DFT results

Within DFT-r2SCAN, Ti3GaB [Cmcm] is found to have a density of 5.043 g/cm3, a mean NN distance of 2.290 Å, a lattice parameter a of 3.248 Å, a lattice constant b of 10.53 Å, a lattice parameter c of 8.632 Å and an average distance from B to its 6 nearest neighbors of 2.190 Å.

Within DFT-HSE06, C1 Ge3 Pb4 [P-4m2, No. 115] (under biaxial strain of -3% in the (001) plane) is found to have an electronic density of states near the Fermi level (within about 0.2 eV) of 0.177 states/eV per atom, an E(ε) − E(0) of 13.01 meV atom⁻¹ and an average in-plane stress (σ_xx + σ_yy)/2 (tensile > 0) of -2.494 GPa.

Within HISS, B2 PdAl (under biaxial strain of +2.4% in the (001) plane, other dimensions fixed) (remark: without LO-TO splitting) is found to have an ω_max(Γ) of 204 cm⁻¹.

C2 Cr1 N4 Nb4 V1 [Cm, No. 8] (under biaxial strain of -1.5% in the (100) plane) was studied in optB88-vdW, where its calculated band gap equals 0.0 eV.

Within rMS-RPBEl, As2 Ba1 Cu2 [P4/nmm, No. 129] (+3.6% shear deformation between [001] and [100]) is found to have an electronic density of states near the Fermi level (within about 0.2 eV) of 0.380 states/eV per atom, an E(ε) − E(0) of 4.770 meV atom⁻¹ and a shear stress component of 2.125 GPa.

Ge1 N2 O8 Sr1 [C2/m, No. 12] was studied in MACE-MPA-0 (machine-learned potential), where its formation energy per atom equals -0.9 eV/atom.

B2 Ca1 O7 Sc2 [R32, No. 155] (pressurized to 2 GPa) was studied in DFT-r2SCAN, where its lattice parameter a equals 4.979 Å, its lattice parameter c equals 25.28 Å, its density equals 2.420 g/cm3, its mean NN distance equals 1.579 Å and its mean distance d_avg of the 4 nearest atoms from the Sc site equals 1.978 Å.

AuSnSb [F-43m] was studied in DFT-r2SCAN, where its mean Fermi speed equals 6.580 10⁵ m/s.

Within DFT-PBEsol, Ca2 Ir1 Pt3 [R-3m, No. 166] (remark: without LO-TO splitting) is found to have an ω_max(Γ) of 229 cm⁻¹.

Within DFT-PBEsol, Cd1 Mg2 O8 Ti2 Zn1 [Imm2, No. 44] is found to have a formation energy per atom of -2.5 eV/atom.

BeZnTe2 [I-42d] was studied in PBE0, where its calculated band gap equals 3.4 eV.

Ba2 Bi1 Li2 Sb1 [P-6m2, No. 187] was studied in SG4, where its formation energy per atom equals -0.9 eV/atom.